| Compound | Case | Theory | Remark | Result |
|---|---|---|---|---|
| a-SiO2 (4.1 OH/nm²) | C atom (in a molecule with no bond to the surface; bonded to H, 2 C and Hf; one of 10 alike) of intact adsorbed HfCp2Cl2, at a coverage of 0.69/nm² | HSE06 ΔSCF on r2SCAN+rVV10 geometries | not checked against measurements; one small patch, and a learned potential made the glass; the surface is metastable, as it has a lower form | core-level C 1s binding-energy shift (relative to C bonded to H, 2 C and Hf in gaseous HfCp2Cl2) -0.58 eV |
| bare Ru(0001) | C atom (bonded to 3 F, and to Ru of the surface) of intact adsorbed CF3, coverage 0.99 per nm² | PBEsol ΔSCF on r2SCAN+rVV10 geometries | not checked against measurements | C 1s chemical shift from carbon bonded to 4 H in the free CH4 molecule, vacuum-referenced by adding the adsorbate-free surface's work function 3.77 eV |
| clean α-Al2O3(0001) surface | C atom (in CH3In; bonded to 3 H and In) of reacted InMe3 (split into CH3In (on O) and 2 × CH3 (on Al)), at a coverage of 0.73/nm² | PBEsol ΔSCF on r2SCAN+rVV10 geometries | not checked against measurements; other products may be lower | C 1s core-electron binding energy shift (ΔCEBE) from C attached to 3 H and one In in gaseous Me3In -0.14 eV |
| bare Si(100) p(2×2) surface with tilted dimers | C atom (in CH3; bonded to 3 H, and to Si of the surface) of reacted AlMe2Cl (split into CH3AlCl (on Si) and CH3 (on Si)), at a coverage of 0.85/nm² | PBEsol ΔSCF on r2SCAN+rVV10 geometries | not checked against measurements; other products may be lower | ΔE_B(C 1s) relative to gaseous Me2AlCl (reference C bound to 3 H and Al) -1.28 eV |
| pristine monoclinic HfO2(001) | C atom (bonded to H and 2 C; one of 3 alike) of intact adsorbed pyridine, at a coverage of 0.95/nm² | PBEsol ΔSCF on r2SCAN+rVV10 geometries | not checked against measurements; the surface is metastable, as it has a lower form; a bond of the surface opens | core-level C 1s binding-energy shift (relative to C bonded to H and 2 C in gaseous pyridine, 1.39 and 1.39 Å from its heavy neighbours) 0.37 eV |
| 0.5 ML O(3-fold hollow)/Mo(110)-(2×1) | C atom (bonded to 2 C, and to 3 Mo of the surface; one of 2 alike) of intact adsorbed 3-hexyne, at a coverage of 0.89/nm² | PBEsol ΔSCF on r2SCAN+rVV10 geometries | not checked against measurements; a bond of the surface opens | core-level C 1s binding-energy shift (relative to C bonded to 2 C in gaseous hexyne, after adding the adsorbate-free surface's work function) -0.93 eV |
| bare β-Si3N4(10-10) | C atom (in CH3; bonded to 3 H, and to Si of the surface) of reacted AlMe2Cl (split into CH3Al (on N), CH3 (on Si) and Cl (on Si)), coverage 0.76 per nm² | r2SCAN ΔSCF on r2SCAN+rVV10 geometries | not checked against measurements; other products may be lower | ΔE_B(C 1s) relative to gaseous Me2AlCl (reference C bound to 3 H and Al) 0.14 eV; initial-state part of the C 1s shift (relative to C bonded to 3 H and Al in gaseous AlMe2Cl) 1.14 eV; final-state (screening) part of the C 1s shift (relative to C bonded to 3 H and Al in gaseous AlMe2Cl) -1.00 eV |
| clean Ir(111) surface | C atom (in CH3; bonded to 3 H, and to Ir of the surface; one of 2 alike) of reacted GaMe3 (split into CH3Ga (on Ir) and 2 × CH3 (on Ir)), at a coverage of 0.98/nm² | RPBE ΔSCF on r2SCAN+rVV10 geometries | not checked against measurements; other products may be lower | C 1s core-level shift (CLS) referenced to C with 3 H and one Ga as bonded neighbors in the free TMGa molecule, corrected by adding the work function of the adsorbate-free surface -1.41 eV |